First-principles data

MACE-MPA-0 (machine-learned potential) gives monoclinic Ag2Ga2SeSTe2 [C2] (-0.5% biaxial strain in the (001) plane) an E(ε) − E(0) of 0.228 meV per atom and an avg. in-plane stress (+ = tension) of -0.261 GPa.

r²SCAN gives Ag2Al2Se3Te [C2] (-2% biaxial strain in the (001) plane) an E(ε) − E(0) of 4.307 meV per atom and an avg. in-plane stress (+ = tension) of -1.327 GPa.

GGA-PBEsol gives K2Li2TiSe4 [C222] (+1.5% shear strain between [100] and [001]) an E(ε) − E(0) of 0.218 meV per atom and a shear stress of 0.177 GPa.

GGA-PBEsol gives rock-salt NaF [Fm-3m] (+3% biaxial strain in the (111) plane, other dimensions held) an E(ε) − E(0) of 6.486 meV per atom and an avg. in-plane stress (+ = tension) of 3.046 GPa.

HSE gives Sr$_{3}$PdAs$_{4}$ [No. 71] (+1.2% biaxial strain in the (001) plane) an E(ε) − E(0) of 2.275 meV per atom and an avg. in-plane stress (+ = tension) of 1.110 GPa.

PET-OMAD-S (machine-learned potential) gives C15b Laves phase MgCu$_{4}$Sn (-2% biaxial strain in the (001) plane) an E(ε) − E(0) of 6.202 meV per atom and an avg. in-plane stress (+ = tension) of -3.659 GPa.

LDA predicts that HfCu$_{2}$ [No. 191] (+2.25% biaxial strain in the (0001) plane) (remark: doubtful) has an E(ε) − E(0) of 10.94 meV per atom.

LDA predicts that RbPBr$_{6}$ [No. 12] (+1.5% biaxial strain in the (001) plane) has an E(ε) − E(0) of 0.854 meV per atom and an avg. in-plane stress (+ = tension) of 0.295 GPa.